Simulation summary

We ran r²SCAN on the NaSbO₃ (100) surface in I4₁ and found that its surface energy is 0.54 J/m2.
When the RbCO₂N₄ (110) surface in C2/c is calculated with r²SCAN+rVV10 (remark: may be polar), the surface energy is 0.26 J/m2.
When the ZnMn₂S₃ (100) surface in Cmc2₁ is calculated with r²SCAN, the surface energy is 0.54 J/m2.
When the antiperovskite Ca₃SnO (110) surface in Pm3̄m is calculated with r²SCAN (remark: may be polar), the surface energy is 1.41 J/m2.
When the Mn₄OsIr₂Ga (112) surface in I4̄m2 is calculated with r²SCAN, the surface energy is 1.99 J/m2.
We ran r²SCAN on the NaTi₂Se₃ (0001) surface in P6₃/mmc and found that its surface energy is 0.62 J/m2.
When the AuNbN₂ (011̄2) surface in R3̄m is calculated with r²SCAN, the surface energy is 0.62 J/m2.
When the SbC₂N₂F₅ (111) surface in Cmcm is calculated with r²SCAN+rVV10, the surface energy is 0.12 J/m2.
When the (211) surface of TaFe4P2 in P42/mnm is calculated with r²SCAN, the surface energy is 1.62 J/m2.
When the Mn₂₂RuB₆ (010) surface in Cm is calculated with r²SCAN, the surface energy is 2.39 J/m2.
We ran r²SCAN+rVV10 on the CoTe₂ (100) surface in Pbca and found that its surface energy is 0.63 J/m2.
We ran r²SCAN on the Cs₂MgAu₄ (011) surface in Pnma and found that its surface energy is 0.30 J/m2.
We ran GGA-PBEsol on the (102) surface of FeRhAl2 in P4/mmm and found that its surface energy is 2.31 J/m2.
When the (001) surface of Li6Mn2ON2S in P4bm is calculated with r²SCAN (remark: may be polar), the surface energy is 0.82 J/m2.
We ran r²SCAN on the (101) surface of MnP-type FeAs in Pnma and found that its surface energy is 1.05 J/m2.
We ran r²SCAN on the Li₂RuNbO₆ (120) surface in P2/c and found that its surface energy is 0.83 J/m2.